[transition-state theory on optB88-vdW//r2SCAN+rVV10] a-HfO2 (6.7 OH/nm²), HfCl4 adsorbed on a full inhibitor layer of acetic acid (bound by AcOH + OH* → C2H3O2* + H2O; 6.7 per nm²), less one molecule per cell,, supercell area 1.19 nm², p_gas = 10 Pa (remark: not checked against measurements; one patch of a glass that a learned potential made; with estimated vibrations): log10 θ_mol,eq (fractional, non-reactive) at 250 °C = 0.0
[PBEsol] anatase polymorph of TiO2 doped substitutionally with 1 Be (for Ti) and interstitially with 2 H per 16 formula units, lowest-energy configuration found, zero stress, space group P1, axes of the ideal anatase cell with a ≤ b (remark: not checked against measurements; includes local shifts around the defects): average polar shift of Ti in the a direction = 0.003 Å, mean Ti polar displacement ⟨u_b⟩ = 0.013 Å, average Ti polar off-centering along c = 0.006 Å, ionic polarisation using formal charges = 7.1 μC/cm2